DFT results

Calculations on the C-for-Si substitution in the near-interface region of SiO$_{2}$ on polar-oriented 4H-SiC (C-coordinated site (CN = 4) in 4H-SiC, d = 3.8 Å from interface 2, (000-1) C face in contact with SiO$_{2}$) with hybrid DFT (HSE06) (remark: one site in one model; one charge is only metastable; its depth differs with its charge; this method missed its lab check; includes rebonding) yield a fixed-geometry +1 → 0 level above the valence-band edge of 4H-SiC of 1.29 eV, an E$_{relax}$ after vertical transition (+1 → 0) of 1.59 eV and a mass-weighted displacement ΔQ between charge states +1 and 0 of 3.4 amu^½ Å.